compound & symmetry & method & result \\
\hline
ZnAg$_{11}$Ca & C2/m & DFT-r2SCAN & unscreened Drude plasma frequency ħω_p 6.29 eV; smallest principal Drude plasma energy ħω_p 5.60 eV; energy of the lowest plasmon mode 7.52 eV; plasmonic FOM (−Re ε/Im ε) at 633 nm 3.1; solar absorptance at zero transmittance 15 %; T$_{lum}$ (film thickness 10 nm) 45 % \\
Al$_{4}$Zn$_{4}$Sr$_{3}$ & I-43m & DFT-r2SCAN & unscreened Drude plasma frequency ħω_p 4.04 eV; energy of the lowest plasmon mode 11.79 eV; plasmonic FOM (−Re ε/Im ε) at 633 nm 0.26; solar absorptance at zero transmittance 38 %; T$_{lum}$ (film thickness 10 nm) 22 %; average interband ε₂ between 800 and 2500 nm 37 \\
HfIn3 & I4/mmm & DFT-r2SCAN & unscreened Drude plasma frequency ħω_p 4.77 eV; smallest principal Drude plasma energy ħω_p 4.46 eV; energy of the lowest plasmon mode 12.50 eV; solar absorptance at zero transmittance 41 %; T$_{lum}$ (film thickness 10 nm) 9 %; hyperbolic bandwidth 0.00 eV \\
In$_{6}$Ni$_{4}$Sr & I-42m & DFT-r2SCAN & unscreened Drude plasma frequency ħω_p 1.96 eV; smallest principal Drude plasma energy ħω_p 1.85 eV; energy of the lowest plasmon mode 11.91 eV; solar absorptance at zero transmittance 43 %; T$_{lum}$ (film thickness 10 nm) 17 %; hyperbolic bandwidth 0.00 eV \\